{"formula": "densified glassy SiO2", "case": "one Kr atom, at the migration bottleneck of one glass model, inside a ring with 9 Si and 9 O members, centred 1.43 Å from the nearest atom before gas insertion, tightest contact 2.59 Å from guest Kr to host O", "xc": "r2SCAN+rVV10", "remark": "not checked against measurements; the glass is a bond-switching model", "overall permeation barrier along the optimal minimum-energy path (MEP) through the glass, referenced to the isolated gas species [eV]": 3.94, "E_a for diffusion (highest transition state on the easiest route through the glass vs. the most stable site) [eV]": 3.39, "ZPE-corrected minus uncorrected permeation barrier [eV]": 0.02}
{"formula": "organosilicate glass (SiCOH) with two methyl groups to three Si (modelled as Si27C18O45H54)", "case": "one Ne atom", "xc": "r2SCAN+rVV10", "remark": "not checked against measurements; the glass is a bond-switching model; in some cells a lower path may be missing, or the top is approximate, as no saddle converged", "5-cell median of the bottleneck energy on the easiest permeation path through the glass, relative to the permeant in vacuum [eV]": 0.02, "activation energy for permeation with ZPE correction (peak of the most favourable route through the glass, measured from the free gas, median across 5 cells) [eV]": 0.03, "migration barrier from the lowest-energy site to the highest saddle point on the most favorable path through the glass, median across 5 simulation cells [eV]": 0.16, "ZPVE-corrected diffusion energy barrier (top of the easiest percolation path through the glass, lowest-energy site taken as zero, median over 5 cells) [eV]": 0.17}